Computed values

Formula & Space group & System & Method & Remark & Calculated bandgap [eV] \\
\hline
CaMn₂O₈ & P3̄m1, #164 & - & mTASK & - & 2.39 \\
MgPbF₆ & Fm3̄m, #225 & - & LDA & - & 2.96 \\
Mg₄Si₃GeN₈ & P1, #1 & +1.2% [010] uniaxial strain & PBE0 & - & 5.82 \\
CuIn₄Sb₄S & R3m, #160 & - & HSE06 & - & 0.00 \\
Au5Cu & P-62m & on the lattice of Au5Ag & HSE06 & - & 0.00 \\
CuAgGeS2Te & Cm & +3% biaxial strain in the (010) plane & PBEsol+D3(BJ) & doubtful: the gap is so narrow that the bands may be crossed or inverted & 0.03 \\
ZrRh₂Cu & P4/mmm, #123 & - & vdW-DF-cx & - & 0.00 \\
Cs2PtF4Cl2 & I4/mmm & +2% uniaxial strain along [001] & r2SCAN & - & 2.41 \\
FeCo₄Ni & P3m1, #156 & - & HSE06 & - & 0.00 \\
Al₂NP & P4̄m2, #115 & - & HSE06 & - & 0.00 \\
Ba2ZrGeO6 & Fm-3m & - & GLLB-SC & - & 6.35 \\
Hf₂NbGa & P4/mmm, #123 & - & HSE06 & - & 0.00 \\